| Formula | Space group | Method | Surface energy σ [J/m2] |
|---|---|---|---|
| CaLu3N2O2(01-18) slab | R-3m | PBE | 1.01 |